Computed values

beta-GaSe, two-dimensional (2D) nanosheet, 4-layer-thick film
functional: PET-OMat-S+D3(BJ) (machine-learned potential)
cleavage energy: 0.31 J/m²